DFT results

Task: estimate the HSE06 on r2SCAN geometries result for an In atom (bonded to 5 O; 3.08 Å from the defect) at interstitial H (charge +1; as a hydroxyl; nearest metals Zn at 2.5 Å, Ga at 2.6 Å, In at 2.6 Å, Zn at 2.9 Å and In at 3.1 Å) in amorphous InGaZnO4 (cooled at 270 K/ps) (remark: such values missed their lab check, which had only other elements; a learned potential made the glass).
Answer: QCC C_Q for In-115 267 MHz

Task: estimate the HSE06-D3(BJ)//r2SCAN+rVV10 result for an inhibitor layer of (dimethylamino)trimethylsilane (bound by SiMe3(NMe2) → SiC3H9* + C2H6N*, opening a bond of the surface) on amorphous SiO2 with 4.1 F per nm² (1.45 nm² cell) (remark: r2SCAN+rVV10 missed its lab check on layers' densities and losses; one more molecule would fit; one patch of a glass that a learned potential made; sensitive to the site; the slab has a lower form; this layer may not form).
Answer: coverage at saturation, defined by site exhaustion or by further molecules gaining over 1.5 eV less than the first 0.7 molecules per nm²